| Compound | Space group | Functional | Volume, as a learned potential alone relaxes it [Å³ per atom] | Formation energy, as a learned potential alone relaxes it [eV per atom] | Energy above rivals, as a learned potential alone relaxes it [meV per atom] |
|---|---|---|---|---|---|
| As3 Au2 K1 | Ama2, no. 40 | the learned potential PET-MAD, at its own relaxed structure and not DFT's | 29.35 | -0.173 | 103 |